At the DFT-r2SCAN level, the (110) face of AlN (aluminium nitride) [F-43m] (film thickness 4.6 Å) shows an EA of 3.33 eV. In experiments on AlN (P63mc), the electron affinity is 1.9 eV.